compound; case; method; r(C–I) of the scissile bond [angstrom]; MBO(C–I) for the bond broken during the reaction; Rh-C internuclear distance for the bond formed in going from reactants to products [angstrom]; Rh-C Mayer bond order (bond formed by the reaction); Rh-I internuclear distance for the bond formed in going from reactants to products [angstrom]; Rh-I Mayer bond order (bond formed by the reaction)
entrance-channel complex of the gas-phase RhCl3 + CH3CH2I → Rh(C2H5)Cl3I oxidative addition; singlet state; ωB97X-D3(BJ); 2.14; 0.98; 3.67; 0.00; 2.66; 0.60